DFT results

When Pb₃SiGe₄ (R3m, #160) is calculated with r2SCAN+SOC, the calculated bandgap energy is 0.0 eV.

We ran rSCAN on low-temperature orthorhombic NaCN (Pmmn, #59) and found that its calculated bandgap energy is 5.7 eV.

When β-MoSi2 (P6222) (+1.8% shear strain between [1-100] and [0001]) is calculated with r2SCAN+D3(BJ), the total energy per atom referenced to zero strain is 2.141 meV per atom and the τ is 2.909 GPa.

We ran mBEEF on Cu₂ZnSnSe₃S (Cm, #8) (remark: doubtful: it includes the strain energy of another functional's geometry) and found that its energy relative to the composition-weighted average of Cu₂ZnSnS₄ and Cu₂ZnSnSe₄ in their P4̄2m forms is 3.030 meV per atom.

As measured, AlN (F-43m) has an electronic permittivity of 4.2 (zinc blende). As measured, AlN (P63mc) has a refractive index of 2.15 (infrared). We ran DFT (PBEsol) on AlN (F-43m) and found that its orientationally averaged electronic relative permittivity εr,∞ is 4.652, its directionally averaged long-wavelength refractive index is 2.157 and its birefringence (ne − no) is 0.000.

We ran DFT (PBEsol) on the rubidium potassium silver oxide RbK₂AgO₂ (I4/mmm, #139) and found that its ΔHf is -1.0 eV per atom.

When intermetallic VPd₂Au (P4/mmm, #123) (+1.5% strain applied along the [100] axis) is calculated with r2SCAN meta-GGA (remark: without LO-TO splitting), the highest phonon wavenumber at q = 0 (without LO–TO splitting) is 268 cm⁻¹.

We ran DFT-LDA on the cesium copper sulfide CsCu₃S₂ (C2/m, #12) and found that its volume per atom is 18 Å³ per atom.

When the lanthanum nickel zinc germanide La₂Ni₄ZnGe₃ (P4̄m2, #115) is calculated with MACE-MPA-0 (machine-learned potential), the bulk elastic modulus is 92 GPa.

When the lead cadmium sulfide PbCd₂S₃ (Imm2, #44) (+4.5% strain applied along the [001] axis) is calculated with r2SCAN meta-GGA, the lowest ω_opt(Γ) (< 0 if imaginary) is 23.76 cm⁻¹, the orientationally averaged electronic relative permittivity εr,∞ is 5.838 and the directionally averaged long-wavelength refractive index is 2.416.

We ran PET-MAD-S 1.6 (machine-learned potential) on the lithium copper aluminum telluride LiCuAl₂Te₄ (I4̄, #82) and found that its modulus of rigidity (Hill average) is 18.04 GPa, its isotropic Young's modulus in the Voigt–Reuss–Hill (VRH) scheme is 47.07 GPa, its stiffness matrix element C11 is 53.64 GPa, its stiffness matrix element C12 is 31.81 GPa, its stiffness matrix element C13 is 33.41 GPa and its stiffness matrix element C33 is 57.30 GPa.

We ran r2SCAN meta-GGA on AuGeAs (P3m1, #156) (remark: without LO-TO splitting) and found that its highest phonon wavenumber at q = 0 (without LO–TO splitting) is 145 cm⁻¹.

When the zinc gallium tin nitride ZnGa₆SnN₈ (P4̄2m, #111) is calculated with DFT (PBEsol) (remark: doubtful), the lattice thermal conductivity at 300 K, averaged over x, y and z is 65.25 W/(m·K), the lattice contribution to the thermal conductivity normal to the c axis at 300 K is 66.94 W/(m·K), the c-axis κ_lat at 300 K is 61.88 W/(m·K) and the lattice thermal conductivity (κxx + κyy + κzz)/3 at 300 K with one isotope per element is 71.20 W/(m·K).

We ran r2SCAN+rVV10 on intermetallic V₄Rh (C2/m, #12) and found that its electronic DOS in a window of about ±0.2 eV centered on the Fermi energy is 0.776 states/eV per atom.

When Ba₂SeS₅ (C2, #5) is calculated with r2SCAN+D3(BJ), the harmonic mean of the directional hole effective masses is 0.860 m₀.

When SrV2O6 (C2/m) is calculated with r2SCAN meta-GGA (remark: doubtful), the harmonic mean of the directional hole effective masses is 6.259 m₀.

We ran PET-OMAD-S (machine-learned potential) on Al₂SbBi (P4̄m2, #115) and found that its modulus of rigidity (Hill average) is 26.39 GPa, its isotropic Young's modulus in the Voigt–Reuss–Hill (VRH) scheme is 66.69 GPa, its stiffness matrix element C11 is 88.24 GPa, its stiffness matrix element C12 is 19.12 GPa, its stiffness matrix element C13 is 34.75 GPa and its stiffness matrix element C33 is 69.25 GPa.

When Li₂CrOF₅ (Cm, #8) is calculated with AM05, the calculated bandgap energy is 1.1 eV.

We ran HSE06 hybrid DFT on CsMg4PAs2 (P4/mmm) (remark: without LO-TO splitting) and found that its highest phonon wavenumber at q = 0 (without LO–TO splitting) is 324 cm⁻¹.

We ran DFT (PBEsol) on intermetallic Ta₅Ru₃ (P4/mmm, #123) and found that its lowest ω_opt(Γ) (< 0 if imaginary) is 60.94 cm⁻¹.

When the calcium aluminum silicide CaAl₂Si₂ (P6₃/mmc, #194) is calculated with DFT (PBEsol) (remark: without LO-TO splitting), the highest phonon wavenumber at q = 0 (without LO–TO splitting) is 385 cm⁻¹.

We ran r2SCAN meta-GGA on CoNi3Pd2 (P2/m) and found that its total magnetic moment per atom is 0.8 μB per atom.

We ran r2SCAN+D3(BJ) on SrSiAsP (I2₁2₁2₁, #24) and found that its ΔHf is -0.8 eV per atom.

When the barium silver gold antimonide Ba₂AgAuSb₂ (P6̄m2, #187) is calculated with r2SCAN meta-GGA, the volume per atom is 32 Å³ per atom.

When intermetallic Nb₂RuMo (Pmmm, #47) is calculated with HSE06 hybrid DFT, the electronic DOS in a window of about ±0.2 eV centered on the Fermi energy is 0.482 states/eV per atom and the mean Fermi velocity ⟨vF⟩ is 5.836 10⁵ m/s.

We ran PET-OMAD-S (machine-learned potential) on the cesium rubidium telluride Cs₃RbTe₂ (P4̄m2, #115) (remark: without LO-TO splitting) and found that its highest phonon wavenumber at q = 0 (without LO–TO splitting) is 81 cm⁻¹.

When Ga₂Al₃P₄As (Imm2, #44) (+2.4% (010) biaxial strain, out-of-plane dimension fixed) is calculated with HSE06 hybrid DFT, the calculated smallest valence-to-conduction band gap at the same k-point is 2.218 eV.

When LaH₂Br (R3̄m, #166) (pressurized to 1.5 GPa) is calculated with TASK, the calculated bandgap energy is 3.4 eV.

When the radium strontium bromide RaSrBr₄ (R3̄m, #166) is calculated with PET-MAD-S 1.6+D3(BJ) (machine-learned potential), the volume per atom is 37 Å³ per atom.

Measurements on unstrained BaGeO3 (hexagonal) find a refractive index of 1.678 (at 589 nm, least principal value). We ran r2SCAN+D3(BJ) on BaGeO3 (R-3) (+1% biaxial strain in the (11-20) plane) and found that its orientationally averaged electronic relative permittivity εr,∞ is 3.841 and its directionally averaged long-wavelength refractive index is 1.960.

We ran rSCAN on HfRhP (F-43m) and found that its average electron effective mass is 0.65 m₀.

We ran PET-OMat-S (machine-learned potential) on intermetallic Pd₂CuAl (I4/mmm, #139) and found that its lowest ω_opt(Γ) (< 0 if imaginary) is 112.4 cm⁻¹.